unfunctionalized Cu2O(111), ordered monolayer of the phosphonic acid C11H25O3P (R-PO(OH)2 → RPO3H* + H*, R = undecyl, H* on a surface anion) by r2SCAN+rVV10 on rev-vdW-DF2 geometries (remark: not checked against measurements; a non-stoichiometric surface may be more stable; a small difference, which magnifies errors; at one density or more, not every molecule is bonded to the surface; at one density or more, protons moved, so the layer isn't quite the equation's product; at one density or more, includes a rearrangement of the surface) -> differential reaction energy per molecule from 3.23 to 4.84 molecules/nm² (negative = favorable) -2.6 eV
decomposition of adsorbed CH3C(O)CHC(CH2)O to adsorbed CH3C(CH)O and adsorbed CH2CO on the Cu(111) surface by r2SCAN+rVV10//rev-vdW-DF2 (remark: not checked against measurements) -> reaction energy at infinite separation of the adsorbed species 1.51 eV
polar orthorhombic (Pca21) Hf0.5Zr0.5O2 with La on 3.12% of the cation sites, Sc on 3.12% of the cation sites and compensating vacancies on 1.56% of the O sites, stress-free, one quasi-random Hf15Zr15LaScO63 cell, uniform polarization reversal through the tetragonal structure by LDA (remark: the same calculation in r2SCAN+rVV10 missed its lab check; the tetragonal structure is distorted; real films switch at far lower fields) -> forward-switching intrinsic E_c, from the steepest gradient of the energy–polarization path 16.9 MV/cm, intrinsic coercive field from max. dE/dP along the path, backward switching 10.2 MV/cm
(2×2)-O/Ru(0001) (0.25 ML, hcp hollow), C atom (bonded to 3 H and Al, and to Ru of the surface) of intact adsorbed AlMe3, coverage 0.99 per nm² by PBEsol ΔSCF on r2SCAN+rVV10 geometries (remark: not checked against measurements; partly dissociated, with a bond stretched by over 18%; at best metastable, as a reacted form is lower) -> shift in C 1s binding energy from that of C bonded to 3 H and Al in gaseous trimethylaluminum (TMA), after adding the surface's pre-adsorption work function -0.63 eV
non-crystalline Al2O3 with 7.2 surface OH groups per square nanometer, reaction Ru(tmm)(CO)3 → Ru(tmm)(CO)2* + CO (Ru(tmm)(CO)3 = tricarbonyl(trimethylenemethane)ruthenium), 1.11 nm² cell, gas at 10 Pa by transition-state theory on rev-vdW-DF2//r2SCAN+rVV10 (remark: this method missed its lab check on sticking probabilities; a lower path may exist; one patch of a glass that a learned potential made; the slab has a lower form) -> log10 of the net rate per site in s⁻¹ at 150 °C, ignoring competing reactions -11.5, log10 of the net rate per site in s⁻¹ at 250 °C, ignoring competing reactions -9.3, log10 of the net rate per site in s⁻¹ at 350 °C, ignoring competing reactions -7.9, log10 of the net rate per site in s⁻¹ at 450 °C, ignoring competing reactions -6.8
clean InAs(110), reaction Bi (adatom) + As (top layer) → Bi (top layer) + As (adatom) (an adatom's exchange into the top layer), 1.57 nm² cell by transition-state theory on rev-vdW-DF2//r2SCAN+rVV10 (remark: not checked against measurements; a lower path may exist) -> lg(k/s⁻¹) at 400 °C 4.8, lg(k/s⁻¹) at 550 °C 6.2, lg(k/s⁻¹) at 700 °C 7.1
SrIrGe3 [I4mm], r2SCAN structure by PBEsol + Boltzmann transport with a constant relaxation time (remark: the same calculation in r2SCAN missed its lab check on Hall coefficients for a constant mean free path; the mean Hall coefficient's sign depends on the scattering that is assumed) -> weak-field ordinary Hall coefficient at 295 K with the magnetic field along the a axis 1.99 ×10⁻¹⁰ m³/C, normal Hall coefficient at 295 K in a weak magnetic field parallel to c (negative for n-type conduction) 4.43 ×10⁻¹⁰ m³/C, direction-averaged ordinary low-field Hall coefficient R_H at 295 K (negative for electrons) 2.81 ×10⁻¹⁰ m³/C
dissociation of adsorbed Al(CH3)2BrCl into adsorbed Al(CH3)2Cl and an adsorbed Br atom on Al-terminated γ-TiAl(110) by harmonic transition-state theory on r2SCAN+rVV10//rev-vdW-DF2 (remark: the same calculation in rev-vdW-DF2 missed its lab check on barriers; the slab's lower magnetic state isn't used) -> log10 of the forward rate constant in s⁻¹ at 200 °C 6.9, log10 of the forward rate constant in s⁻¹ at 300 °C 7.9, log10 of the forward rate constant in s⁻¹ at 400 °C 8.6, log10 of the reverse reaction rate per site in s⁻¹ at unit coverages and 300 °C 6.6
HfZrO4 [Cmmm], interstitial Zn by r2SCAN -> Bader charge of the Zn atom in charge state +2 1.24 e
hexagonal germanium dioxide, B incorporated on the O sublattice (BO) by HSE06 (remark: a further charge may be stable) -> maximum stable charge state, q_max 3 e, lowest stable charge state q -1 e
amorphous SiO2 with 4.1 OH per nm², dimethylbis(methylcyclopentadienyl)hafnium adsorbed on a full inhibitor layer of acetic acid (bound by AcOH + OH* → C2H3O2* + H2O; 3.4 per nm²), less one molecule per cell,, 1.45 nm² cell by rev-vdW-DF2//r2SCAN+rVV10 (remark: not checked against measurements; one patch of a glass that a learned potential made; the slab has a lower form) -> molecular E_ads, negative for exothermic adsorption -0.71 eV
a-InGaZnO4, O atom (of a hydroxyl; neighbours Zn at 2.00 Å (which has 5 O), Zn at 2.07 Å (4 O), In at 2.16 Å (6 O); H at 0.994 Å; 0.99 Å from the defect) at interstitial H (charge +1; as a hydroxyl; nearest metals Zn at 2.3 Å, Zn at 2.4 Å, Zn at 2.5 Å, In at 2.5 Å and In at 2.7 Å), 1 eV broadening, energy scale calibrated to ZnO's measured peak by r2SCAN with a full core hole (remark: such values missed their lab check; a learned potential made the glass) -> E_onset (O K-edge, σ = 0.25 Mb) 533.96 eV, centroid energy of the O K-edge absorption spectrum between 528 and 548 eV 539.52 eV, O K-edge XANES peak energy (peak 1 of 2) 538.0 eV, photon energy of O K-edge absorption peak 2 of 2 539.8 eV
reactant complex of the gas-phase reaction Ru(C2H5)Cp(CO) + Si(OH)(CH3)(OSiH3)2 → RuH(OSi(CH3)(OSiH3)2)(C2H5)Cp(CO), singlet; second reactant: a molecular model of a silanol beside a methyl; surface modeled: a low-k organosilicate by ωB97X-D3(BJ) -> relative entropy at 298 K and 1 bar (vs. separated reactants) -207.4 J/(mol K), overall charge on the first reactant's atoms by Hirshfeld (stockholder) partitioning 0.13 e
beta-gallium oxide, pair made of an O self-interstitial and Ti incorporated on the Ga sublattice (O_i–Ti_Ga), charge +1, at a 6-fold site of Ga and a 3-fold site of O, C1 symmetry, local vibrational mode: the only one, mainly a stretch of O-O by HSE06 at r2SCAN's lattice (remark: its lab check passed, but had no case like this) -> harmonic vibrational frequency 990 cm^-1
gas-phase DI channel e⁻ + PbCl2 → 2e⁻ + PbCl⁺ + Cl by B2GP-PLYP-D3(BJ)//ωB97X-D3(BJ) (remark: not checked against measurements) -> thermochemical threshold E_th(0 K) 10.77 eV
V_O + S near the interface of a-SiO2 on a-InGaZnO4 (model 2), 1.3 Å into the amorphous InGaZnO4 from interface 2 by HSE06 (remark: one site in one model; one charge is only metastable; the glass itself may hold the carrier; includes a wider rearrangement of the stack; its depth differs with its charge; this method missed its lab check) -> (+2/+1) charge transition level above the VBM of amorphous InGaZnO4 2.97 eV
CoSi [P213] by PBEsol + non-self-consistent spin-orbit coupling on rescaled r2SCAN geometries -> bulk DOS at the Fermi level 0.158 states/(eV atom)
gaseous W(CO)5(NH3), name: amminepentacarbonyltungsten by ωB97M-V without VV10//ωB97X-D3(BJ) -> permanent electric dipole moment 6.66 D
the gas-phase ion-pair formation e⁻ + SnMe3(dmae) → SnMe3⁻ + dmae⁺ (rearranged) + e⁻, dmae: 2-dimethylaminoethoxo by PBE0-D3(BJ)//ωB97X-D3(BJ) (remark: not checked against measurements) -> thermochemical threshold E_th(0 K) 6.91 eV
zircon-type hafnium silicate, P incorporated on the Si sublattice (PSi), net spin 1 μB at charge -4 and 0 μB at charge -5 by DD-r2SCAN (remark: it has rearranged away from the named sites; one charge is never the lowest (negative U); an unsure charge correction; such values missed their lab check) -> vertical photoionization energy for electron emission from charge state -5 3.23 eV, vertical PL energy, valence band hole captured by the defect at q = -5 5.36 eV
amorphous Ta2O5 with 4.7 OH per nm², butylphosphonic acid adsorbed, 1.27 nm² cell, gas at 10 Pa by transition-state theory on HSE06-D3(BJ)//r2SCAN+rVV10 (remark: not checked against measurements; one patch of a glass that a learned potential made; the slab has a lower form) -> log10 of the equilibrium fractional coverage by the intact molecule at 250 °C, ignoring reactions 0.0
non-crystalline HfO2 with 6.7 surface OH groups per square nanometer, reaction OH* + BuSH → SBu* + H2O (BuSH = butanethiol), 1.19 nm² cell by rev-vdW-DF2//r2SCAN+rVV10 (remark: r2SCAN+rVV10 missed its lab check on barriers; a lower path may exist; one patch of a glass that a learned potential made) -> activation barrier from the adsorbed state 0.47 eV, apparent activation energy relative to the separated reactants -0.48 eV
cubic silicon [Fd-3m, No. 227], C_Si at the 60° perfect dislocation, Burgers vector 1/2⟨110⟩, line along ⟨110⟩, glide plane (111), core structure: glide set, with a 5/7 ring and its core atoms paired along the line, one defect per 15.4 Å of line by HSE06 on r2SCAN geometries (remark: the same calculation in r2SCAN missed its lab check) -> binding energy to the dislocation (positive = attractive) at a Fermi level 0.23 eV above the VBM 1.37 eV, binding energy to the dislocation (positive = attractive) at a Fermi level 0.73 eV above the VBM 1.37 eV
Br2 + In(OH)2(SbH2)(H2O) → SbH2Br + InBr(OH)2(H2O) (in water), undissociated molecules at 1 mol/L in pure water, no explicit solvent by DLPNO-CCSD(T)/CBS//B3LYP-D4 plus ωB97M-V/SMD solvation (remark: checked against only a few measurements) -> reaction free energy at 25 °C -235.2 kJ mol⁻¹
supported Ir_2 cluster on bare β-phase Si3N4(0001), lowest flat-lying form by r2SCAN+rVV10 (remark: the surface is metastable, as it has a lower form) -> minimum intra-cluster Ir-Ir bond length 2.45 Å, minimum distance to surface N atoms 1.95 Å, Bader net charge on the supported cluster (positive = electron-deficient) -0.16 e, total Hirshfeld spin moment of the cluster 1.5 μB, cluster–support adhesion energy, E_adh (gas-phase cluster fixed in the adsorbed geometry as reference, positive for binding) 9.10 eV
contact between two silicon-terminated (111) faces of fluorite-phase CoSi2 with 3.3 oxygen atoms per square nanometer in between, listed from the bottom up, close-packed rows parallel, the two leads aligned by PBEsol + Landauer transport (remark: the same calculation in r2SCAN missed its lab check on sharp joins of pure metals; an idealized interface; may not be converged; a lower structure may exist) -> area-normalized resistance 1.56 fΩ m², ⟨R⟩, average electron reflection probability 56.7 %, Landauer–Büttiker conductance per unit area 0.3624 ×10¹⁵ S/m²
tetragonal As1 Cd1 Pd5 [P4/mmm, No. 123], r2SCAN structure by PBEsol -> areal ballistic conductance for transport normal to the (001) plane 0.563 ×10¹⁵ S/m², areal ballistic conductance for transport normal to the (100) plane 0.443 ×10¹⁵ S/m², areal ballistic conductance for transport normal to the (110) plane 0.488 ×10¹⁵ S/m², areal ballistic conductance for transport normal to the (101) plane 0.498 ×10¹⁵ S/m², areal ballistic conductance for transport normal to the (111) plane 0.499 ×10¹⁵ S/m²
Si replacing B next to a vacant N site in a free-standing h-BN monolayer by r2SCAN+rVV10 (remark: the conduction band edge is a weakly bound state; such values missed their lab check) -> (2+/+) thermodynamic transition level below the conduction band edge 6.79 eV, (+/0) thermodynamic transition level below the conduction band edge 4.58 eV, (0/-) thermodynamic transition level below the conduction band edge 0.95 eV
H3PO4-induced splitting of Ge(SiH3)(OH)2-SiH3 (SiGe model cluster) at its Ge–Si bond under aqueous conditions, 3 further explicit waters, etchant at 1 mol/L, direct path with no adduct by ωB97M-V/SMD//B3LYP-D4 (remark: this method missed its lab check) -> electronic energy of the reactant complex relative to the isolated reactants -56.3 kJ mol⁻¹, relative electronic energy of the bond-cleaved intermediate with a new group on the central atom (separated reactants as zero) 84.9 kJ mol⁻¹, E_el(TS2, 2 H transfers) − E_el(separated reactants) 105.0 kJ mol⁻¹, electronic energy of the post-reactive complex measured from the reactants at infinite separation -77.4 kJ mol⁻¹
the gas-phase reaction As(NiPr2)3 → As(NHiPr)(NiPr2)2 + propene by ωB97M(2)//PBE0-D3(BJ) (remark: not checked against measurements) -> enthalpy of activation at 298 K (one step) 265.2 kJ mol⁻¹
amorphous multicomponent oxide with In, Ga and Zn cations in a mole ratio of 4:2:3, Zn atom (bonded to 5 O; 3.90 Å from the defect) at interstitial H (charge -1; as H on metal; nearest metals Zn at 1.7 Å, Zn at 1.8 Å, In at 2.4 Å, In at 3.2 Å and Ga at 3.2 Å) by r2SCAN (remark: not checked against measurements; a learned potential made the glass; usually not the lowest form at this charge; includes a lasting rearrangement of the glass; without the cell's charged background, about 0.2 eV higher per unit of positive charge; with the core hole its sign may differ) -> initial-state Zn 1s core-level binding energy shift relative to the Zn average in the defect-free film 0.06 eV, change in the atom's initial-state Zn 1s binding energy on introducing the defect 0.08 eV
gaseous tetramethyltin (SnMe4), C atom (bonded to 3 H and Sn; one of 4 alike), isolated molecule by HSE06 ΔSCF on r2SCAN+rVV10 geometries -> C 1s XPS binding energy on the vacuum scale with single-line experimental calibration 289.61 eV, ΔE_B(C 1s) relative to C bound to 4 H in CH4(g) -1.23 eV